First-principles data

Crystal	Symmetry	System	Theory	Remark	Result
isolated neutral Cr–Ba atom pair	-	energies in the center-of-mass system, collision at zero impact parameter, lowest state found	scalar-relativistic MP2	not checked against measurements; less sure, as one determinant describes the pair poorly; far from CCSD(T), as second order isn't enough	turning-point distance for a collision energy of 10 eV 1.622 angstrom
amorphous In-Ga-Zn oxide (In:Ga:Zn = 5:1:3)	-	O atom (bonded to 1 In, 1 Ga and 1 Zn at 1.81 to 2.17 Å), defect-free, quenched sample 1	HSE06 on r²SCAN geometries	such values missed their lab check; a learned potential made the glass	¹⁷O quadrupolar coupling constant C_Q 4.34 MHz
a-InGaZnO<sub>4</sub> at a low density of 5.24 g/cm³	-	O atom (bonded to 2 In, 1 Ga and 1 Zn; 3.81 Å from the defect) at an O vacancy (charge +2; the missing O was bonded to 2 In and 2 Zn; nearest metals In at 2.4 Å, Zn at 2.4 Å, Zn at 2.5 Å, In at 2.7 Å and Ga at 3.4 Å)	r2SCAN meta-GGA	such values missed their lab check; a learned potential made the glass	¹⁷O quadrupolar coupling constant C_Q -2.39 MHz; EFG asymmetry parameter η 0.67
aqueous cleavage of the Si-O bond of Si(OH)F2-OSiH3 (a cluster model of SiO2) by water (helped by acetic acid)	-	with 3 extra explicit water molecules and 1 M etchant, via an associative route	ωB97M-V/SMD//B3LYP-D4	this method missed its lab check	electronic energy of the reactant complex relative to the isolated reactants -42.0 kJ mol⁻¹; electronic energy of the first transition state (Si-O bond formation) relative to the separated reactants -33.1 kJ mol⁻¹; ΔE<sub>el</sub> (separated reactants → INT1 adduct) -46.4 kJ mol⁻¹; ΔE<sub>elec</sub> of transition state TS2 (2-fold H transfer) vs. separated reactants -21.7 kJ mol⁻¹; electronic energy ΔE of intermediate 2 (adduct) referenced to the free reactants -43.6 kJ mol⁻¹; third-step (H transfer) transition-state electronic energy relative to the reactants at infinite separation -19.7 kJ mol⁻¹
bare Ru(0001)	-	reaction Hf(NMe2)4 → Hf(NMe2)3* + NMe2* (dissociative adsorption), 1.01 nm² cell	r²SCAN+rVV10	not checked against measurements	reactant adsorption energy (negative if bound) -4.00 eV; product energy referenced to the separated reactants -3.41 eV; reaction energy at the most stable site found, from separated reactants to product -4.07 eV
isolated neutral Cu–Pd atom pair	-	lowest-energy state found, with respect to the isolated atoms	scalar-relativistic Hartree-Fock	not checked against measurements	interaction energy at a separation of 2.2 Å -0.066 eV
the aqueous cleavage of the B-O bond of [B(OH)2F-OSiH3]⁻ (a cluster model of borosilicate glass) by OH⁻	-	3 further explicit waters, etchant at 1 mol/L, dissociative path	B3LYP-D4/C-PCM	this method missed its lab check; continuum solvation is poor at so high a charge	Gibbs free energy rise ΔG (25 °C, between the two barrier-defining points of ωB97M-V) 72.0 kJ mol⁻¹
3C-SiC crystal (F-43m) with 3.0×10²¹ phosphorus atoms per cubic centimeter incorporated on 6.25% of its carbon sites	-	neutral dopants in a periodic supercell, undoped r2SCAN lattice parameters, without SOC	LAK on r²SCAN geometries	not checked against measurements	doping-induced valence band edge shift (aligned at the host cores) 0.011 eV; retained spectral weight at the valence band maximum (VBM) 94 %; P share of the VB edge 9.5 %; CBM energy of the doped crystal relative to the pristine CBM, after alignment at the host cores -0.288 eV; spectral weight retained by the conduction band edge 99 %; CBM weight on P 5.5 %
bare Mo(110) surface	-	reaction SiMe3(NHSiMe3) → C6H18NSi2* + H* (by C-H scission; SiMe3(NHSiMe3) = hexamethyldisilazane), lateral cell area 1.12 nm², under 10 Pa of gas	transition-state theory on rev-vdW-DF2//r²SCAN+rVV10	this method missed its lab check on sticking probabilities; assumes that the H is carried off; with estimated vibrations	log10(net TOF / s⁻¹) at 150 °C, without competing reactions 3.9; log10(net TOF / s⁻¹) at 250 °C, without competing reactions 3.0; log10(net TOF / s⁻¹) at 350 °C, without competing reactions 2.2; log10(net TOF / s⁻¹) at 450 °C, without competing reactions 1.7
isolated neutral Ca–Te atom pair	-	lowest-energy state found, with respect to the isolated atoms	scalar-relativistic Hartree-Fock	not checked against measurements	interaction energy at a separation of 0.6 Å 1046.1 eV; interaction energy at a separation of 0.7 Å 624.3 eV; interaction energy at a separation of 0.8 Å 398.1 eV; interaction energy at a separation of 0.9 Å 266.3 eV; interaction energy at a separation of 1 Å 183.9 eV; interaction energy at a separation of 1.1 Å 128.4 eV
gaseous Sr(allyl)2	-	name: bis(allyl)strontium	binary-encounter-Bethe (BEB) theory on Hartree-Fock orbitals with an ωB97M-V threshold	not checked against measurements	electron-impact total ionization cross section (TICS) at 8 eV 0.609 Å²; electron-impact total ionization cross section (TICS) at 10 eV 1.97 Å²; electron-impact total ionization cross section (TICS) at 12 eV 3.19 Å²; electron-impact total ionization cross section (TICS) at 15 eV 5.46 Å²; electron-impact total ionization cross section (TICS) at 20 eV 9.53 Å²; electron-impact total ionization cross section (TICS) at 30 eV 15.1 Å²
Σ7 (111) twist grain boundary in fcc Au	-	-	r²SCAN + Landauer transport	this method missed its lab check	specific resistance 0.130 fΩ m²; electron reflection coefficient R (mean) 9.91 %; Landauer conductance per unit area 0.7610 ×10¹⁵ S/m²
V_O + 2 F near the a-Al<sub>2</sub>O<sub>3</sub>/a-InGaZnO<sub>4</sub> interface	-	z = 5.1 Å into amorphous Al<sub>2</sub>O<sub>3</sub>, with z = 0 at interface 2	r2SCAN meta-GGA	one site in one model; includes a wider rearrangement of the stack; a lower structure may be missing; not checked against measurements	DFT reaction energy of passivation against F<sub>2</sub> molecules, E<sub>F</sub> at mid-gap in amorphous InGaZnO<sub>4</sub> (negative values exothermic) -4.85 eV; passivation reaction energy ΔE (reactants 2 HF, product H<sub>2</sub>, negative if exothermic), E<sub>F</sub> at amorphous InGaZnO<sub>4</sub> midgap 0.78 eV
amorphous Al2O3 with 7.2 OH per nm²	-	pivalic acid adsorbed, 1.11 nm² cell	transition-state theory on rev-vdW-DF2//r²SCAN+rVV10	not checked against measurements; includes a surface proton's move; one patch of a glass that a learned potential made; the slab has a lower form	Arrhenius activation energy E<sub>a</sub>,des for desorption of the intact molecule, T = 250 °C 1.37 eV; base-10 logarithm of the rate constant for desorption of the intact molecule in s⁻¹ at 150 °C 2.2; base-10 logarithm of the rate constant for desorption of the intact molecule in s⁻¹ at 250 °C 5.4; base-10 logarithm of the rate constant for desorption of the intact molecule in s⁻¹ at 350 °C 7.5; base-10 logarithm of the rate constant for desorption of the intact molecule in s⁻¹ at 450 °C 9.0
Mo_Al at the Σ5 (310)[001] STGB of CsCl-type RuAl	-	solute swapped for an Al atom 0.9 Å from the plane of the boundary, one per 0.84 nm² of boundary area	r2SCAN meta-GGA	not checked against measurements	bulk-to-segregation-site energy difference for the solute, substitutional in bulk RuAl as reference (negative = exothermic segregation) 0.81 eV
a-HfO<sub>2</sub> (6.7 OH/nm²)	-	surface O atom (bonded to 2 H and Hf; donating an H bond to F; 0.4 Å above the adsorbate-free surface's top heavy atom) beside intact adsorbed MoF6, 0.84 nm⁻² coverage	PBEsol ΔSCF on r²SCAN+rVV10 geometries	its lab check passed, but had no case like this; one small patch, and a learned potential made the glass; partly dissociated, with a bond stretched by over 18%; a bond of the surface opens	O 1s XPS binding energy referred to the vacuum level of the surface before adsorption and calibrated to a single measured peak 538.65 eV; O 1s binding energy shift relative to the substrate peak 4.13 eV
m-Hf<sub>0.5</sub>Zr<sub>0.5</sub>O<sub>2</sub> (011) slab in vacuum (P21/c, 8 cation layers)	-	layered Hf/Zr ordering, 3 adsorbed H<sub>2</sub>O per face, 38 Å² surface cell	r²SCAN+rVV10	not checked against measurements; sensitive to the arrangement of H	average bond length d of OH with 3 cation neighbors on the higher-vacuum-level side 2.29 angstrom; average Bader charge of OH bonded to 3 cations on the surface with the higher vacuum level -0.71 e; average bond length d of H<sub>2</sub>O with 1 cation neighbor on the higher-vacuum-level side 2.33 angstrom; mean Bader charge on H<sub>2</sub>O coordinated to 1 cation on the higher-vacuum-level side 0.00 e
hydrogenated a-SiCN containing 21 atom % H (Si<sub>46</sub>N<sub>32</sub>C<sub>26</sub>H<sub>28</sub> supercell)	-	one Ne atom	rev-vdW-DF2 on r²SCAN+rVV10 geometries	not checked against measurements; the glass is a bond-switching model; in some cells counted from a lower form of the glass	solution energy E<sub>sol</sub> at the lowest-energy site (gas-phase reference, negative = bound, median over 5 simulation cells) -0.10 eV
Si dangling bond bonded to two C atoms and one N atom near the interface between nitrided SiO<sub>2</sub> and 4H-SiC(11-20)	-	0.6 Å into the 4H-SiC from interface 2, total charge 0, reaction: Si-H + H2O → Si-OH + H2	r2SCAN meta-GGA	one path at one site in one model; an end point may not be fully relaxed; not checked against measurements	initial-state energy relative to the isolated neutral passivated site and gas-phase H<sub>2</sub>O 1.16 eV; transition-state energy E<sub>TS</sub> referenced to the isolated neutral passivated dangling bond and H<sub>2</sub>O(g) 1.67 eV; product-state energy referenced to the isolated neutral passivated defect and gaseous H<sub>2</sub>O -0.85 eV
gaseous Co(CO)(NO)(PH3)	-	name: carbonyl(nitrosyl)(phosphine)cobalt	ωB97X-D3(BJ)	-	internuclear separation R(Co–C) 1.813 angstrom; internuclear separation R(Co–N) 1.711 angstrom; internuclear separation R(Co–P) 2.240 angstrom; C-Co-N bond angle 124 degrees; C-Co-P bond angle 108 degrees; N-Co-P bond angle 120 degrees
elementary step HN(CH<sub>3</sub>)<sub>2</sub>* → N(CH<sub>3</sub>)<sub>2</sub>* + H* at the N/Ti-terminated (100) surface of TiN	-	-	optB88-vdW//rev-vdW-DF2	not checked against measurements	reaction energy E<sub>rxn</sub>, non-interacting separate adsorbates 0.53 eV
polar orthorhombic (Pca21) HfO2 with Mn on 9.38% of the cation sites and compensating vacancies on 4.69% of the O sites	-	stress-free, one quasi-random Hf29Mn3O61 cell	DFT (PBEsol)	not checked against measurements; the polar phase is strongly distorted	ε<sub>∞</sub> (mean) 5.14
adsorbed CH<sub>2</sub>CNHCH on Rh(111)	-	-	optB88-vdW//rev-vdW-DF2	the same calculation in rev-vdW-DF2 missed its lab check	ΔE<sub>form</sub> with CH<sub>4</sub>, NH<sub>3</sub> and H<sub>2</sub> gases as the energy reference 3.12 eV
interstitial O in amorphous In-Ga-Zn-O with an In:Ga:Zn atomic ratio of 1:3:6	-	charge -2, as an oxide ion, with O bonded to Zn at 1.93 Å, Zn at 1.94 Å, Zn at 2.01 Å, Zn at 2.34 Å	r2SCAN meta-GGA	a learned potential made the glass	highest harmonic LVM wavenumber of the defect in a rigid host 542 cm⁻¹; net atomic charge of that O from Bader analysis -1.28 e
rutile SnO2	P42/mnm	Al on Sn's site, charge +1, spin 1, about C1 symmetry, nucleus: Sn with 6 O at 2.02 to 2.24 Å, 2.24 Å from the atom with the most spin	DD-PBE0 on HSE06 geometries	-	net spin within the atom's Voronoi cell -0.006 electrons
gas-phase reaction Rh(hfac)(cod) + H2 → RhH(cod) + Hhfac	-	cod: 1,5-cyclooctadiene, hfac: hexafluoroacetylacetonato	transition-state theory on ωB97M-V//PBE0-D3(BJ)	not checked against measurements; the saddle lies below the separated products; oxidative addition wasn't searched	lg(k′/s⁻¹) at 200 °C and 100 Pa coreactant partial pressure, pseudo-first-order -10.9; lg(k′/s⁻¹) at 300 °C and 100 Pa coreactant partial pressure, pseudo-first-order -7.1; lg(k′/s⁻¹) at 400 °C and 100 Pa coreactant partial pressure, pseudo-first-order -4.4
wurtzite GaN	P63mc	interstitial Ti, charge +2, spin 1, about C3v symmetry, nucleus: Ga with 4 N at 1.82 to 2.12 Å and 1 Ti at 2.34 Å, 2.34 Å from the atom with the most spin, mean of 3 alike	DD-PBE0 on HSE06 geometries	the isotropic part lacks core polarization	Fermi contact term for ⁶⁹Ga 40.6 MHz; dipolar hyperfine coupling T(⁶⁹Ga) (A∥ = A<sub>iso</sub> + 2T) 8.03 MHz
Rh_i in amorphous Ta<sub>4</sub>N<sub>5</sub>	-	atom relaxed after insertion at the largest voids, unweighted mean over sites	RPBE on r²SCAN geometries	not checked against measurements; a learned potential made the glass; the glass settled further at some sites	E<sub>sol</sub> (ref. bulk Rh) 0.42 eV
amorphous-phase Ga<sub>2</sub>O<sub>3</sub>	-	O atom (bonded to 3 Ga; 3.90 Å from the defect) at interstitial H (charge -1; as a hydroxyl; nearest metals Ga at 2.5 Å, Ga at 2.6 Å, Ga at 2.6 Å, Ga at 2.7 Å and Ga at 3.0 Å)	r2SCAN meta-GGA	not checked against measurements; a learned potential made the glass; metals trap two of the electrons, and in HSE06 such forms are almost never as stable as charge +1; without the cell's charged background, about 0.2 eV higher per unit of positive charge; with the core hole its sign may differ	initial-state O 1s core-level shift (CLS) from the mean O binding energy in the defect-free film -0.40 eV; initial-state ΔBE(O 1s) vs. the same atom without the defect -0.19 eV
one W atom on free-standing monolayer 1H-WS2 with a vacancy of one W and three of its S neighbours (cut from the upper face)	-	adsorbed from above	r²SCAN+rVV10	this method missed its lab check	signed height from the midplane of the layer, positive above 0.09 angstrom
tetragonal germanium(IV) oxide	-	substitutional N on the O site (NO), charge q = 0, spin moment 1 μ<sub>B</sub>, orientationally averaged	r²SCAN + T-matrix and Boltzmann transport	this method missed its lab check; leaves out scattering by the defect's spin or reorientation	k<sub>L</sub> (300 K, defect conc. 1e17 cm⁻³) 53.5 W m⁻¹ K⁻¹; lattice thermal conductivity κ<sub>L</sub> (300 K, 1e18 defects/cm³) 53.5 W m⁻¹ K⁻¹; lattice thermal conductivity at 300 K for a defect concentration of 1 × 10¹⁹ cm⁻³ 53.4 W m⁻¹ K⁻¹; phonon thermal conductivity at 300 K and a defect density of 1 × 10²⁰ cm⁻³ 52.1 W m⁻¹ K⁻¹; 300 K lattice thermal conductivity at a defect density of 1E21 cm-3 44.0 W m⁻¹ K⁻¹
gas-phase reaction Zr(MeCp)2Me(OMe) + H2O → Zr(MeCp)2Me(OH) + MeOH	-	-	r²SCAN-D4//PBE0-D3(BJ)	not checked against measurements	reaction enthalpy at 298 K 10.9 kJ mol⁻¹